Ba8Mn8O23 [Amm2]
functional: r2SCAN+U
energy above hull (E_hull): 0.0 meV atom⁻¹
volumetric mass density: 5.91 g/cc